DFT results

When a surface Rh atom (bonded to 9 Rh, and to Cl and Ti of the adsorbate; 0.1 Å above the adsorbate-free surface's top heavy atom; one of 2 alike) beside the adsorbed product of the step TiCl4 → TiCl3* + Cl* on bare Rh(111) slab (coverage 1.01 per nm²) is calculated with r2SCAN on r2SCAN+rVV10 geometries (remark: the product may have lower forms), the Bader charge of Rh (ground state) is 0.01 e and the Bader charge of Rh (with the core hole, counting its charge) is -0.10 e.

We ran DFT-r2SCAN on substitutional rhodium (RhAg) in Ag (metallic silver) (space group Fm-3m, cubic) (108-site supercell) and found that its Bader charge of Rh is -0.24 e, its shortest Rh-Ag distance is 2.87 Å, its displacement of Rh off the lattice site is 0.00 Å, its coordination number of Rh is 12, its relaxation volume is -5.0 Å³ and its isotropic value of the elastic dipole tensor is -3.2 eV.

We ran rev-vdW-DF2 on single Rh atom on free-standing monolayer 1H-TaS2 with one S of the top layer substituted by O (where it lands from below) and found that its Bader charge of Rh is -0.12 e, its Hirshfeld moment of Rh is 0.00 μB, its net spin moment is 0 μB, its shortest Rh-S distance is 2.23 Å and its shortest Rh-Ta distance is 2.68 Å.

We ran r2SCAN+rVV10 on Rh adatom on a free-standing 1T-PtS2 monolayer containing a single top-layer S vacancy (where it lands from below) and found that its Bader charge of Rh is 0.42 e, its Hirshfeld moment of Rh is 0.83 μB, its net spin moment is 1 μB, its shortest Rh-S distance is 2.20 Å and its shortest Rh-Pt distance is 2.67 Å.